crystal  space group  system  theory  result
DyCo(CN)<sub>6</sub>·4H<sub>2</sub>O  #63  -  r2SCAN and r2SCAN+rVV10  static dielectric constant 4.6
BaTe3O7  P21/c  at 300 K  DFT (r2SCAN)  median mean free path of heat carriers 11 nm; median group velocity of heat-carrying phonons 1.6 km/s; median lifetime of heat-carrying phonons 5.7 ps